Simulation summary

With revTPSS, we obtain for RbAg3Mg4Sb4 [I4mm] (remark: doubtful: it includes the strain energy of another functional's geometry) a mixing energy relative to RbMgSb and AgMgSb in the P4/nmm structure of 77.02 meV atom⁻¹.
With hybrid DFT (HSE06), we obtain for RbAgMg2Sb2 [P4mm] (remark: doubtful: it includes the strain energy of another functional's geometry) a mixing energy relative to RbMgSb and AgMgSb in the P4/nmm structure of 29.47 meV atom⁻¹.